Crystal	Space group	Case	Functional	Remark	Principal ¹⁷⁷Hf hyperfine value (smallest in size) [MHz]	Principal ¹⁷⁷Hf hyperfine value (middle in size) [MHz]	Principal ¹⁷⁷Hf hyperfine value (largest in size) [MHz]
monoclinic HfO2	P21/c	Y on Hf's site next to a vacancy of O, charge 0, spin 1/2, on the O site with 3 Hf at a mean 2.08 Å, about C1 symmetry, nucleus: Hf with 7 O at 2.04 to 2.25 Å, 3.38 Å from the atom with the most spin	HSE06 hybrid DFT	hardly checked against measurements for such a metal; the orbital term is left out, and may be large; the isotropic part lacks core polarization	15.3	15.9	17.0
HfZrO4	Pc	vacancy of Hf next to a vacancy of O, polar orthorhombic phase, Hf and Zr in alternate (001) planes, charge -1, spin 1/2, on the O site with 2 Hf and 1 Zr at a mean 2.11 Å, about C1 symmetry, nucleus: Hf with 8 O at 2.05 to 2.70 Å, 2.7 Å from the atom with the most spin	HSE06 hybrid DFT	this charge is never the stable one; the isotropic part lacks core polarization	-7.76	-8.42	-9.35